First-principles data

According to r²SCAN, GaBiTe2 (C2/m, no. 12) has a length of lattice vector a of 7.715 angstrom, a lattice constant b of 4.453 angstrom, a cell length c of 7.684 angstrom, a density ρ of 7.128 g/cc, a mean nearest-neighbour distance of 3.131 angstrom and an average distance from Te to its 6 nearest neighbors of 3.145 angstrom.